First-principles data

GdNiB5O10 [P21/c]; r2SCAN+U; B 2p electron count per atom (filled states): 1.1; centre of gravity of the occupied B 2p states with respect to the top of the valence band: -5.40 eV; O 2p electron count per atom (filled states): 4.9; centre of gravity of the occupied O 2p states with respect to the top of the valence band: -3.25 eV
Cu₂As₂O₇ (copper diarsenate) [C2/m, monoclinic]; r2SCAN meta-GGA; net magnetic moment μ: 0.00 μB per atom